Calculated properties

Compound & Symmetry & Case & Theory & Result \\
\hline
Cd2Ho & P6/mmm & - & DFT-r2SCAN & reflection dip wavelength λ_dip 490 nm; R_min at the reflectivity dip 41 % \\
SmFe4P12 & Im-3 & 57Fe Mössbauer spectrum & DFT-r2SCAN & Fe Mössbauer shift δ (w.r.t. alpha-Fe) 0.01 mm/s; Fe quadrupole splitting 0.54 mm/s; EFG Vzz (Fe) 3.24 ×10²¹ V/m²; Fe-site field-gradient asymmetry parameter 0.00 \\
InTl4K3Br8 & R-3m & - & r2SCAN+rVV10 & electron effective mass in the ab plane 0.51 m₀; electron effective mass along c 0.53 m₀ \\
Ir9LaCa2 & R-3m & - & DFT-r2SCAN & theoretical band gap 0.0 eV \\